{"compound": "transition state for the gas-phase ligand-exchange reaction WHF5 + BH3 → WH2F4 + BH2F", "system": "reaction step 2 of 2 on the singlet potential energy surface", "method": "ωB97X-V", "B-F distance (bond that the reaction forms) [Å]": 1.37, "B-F Mayer bond order (bond that the reaction forms)": 0.98}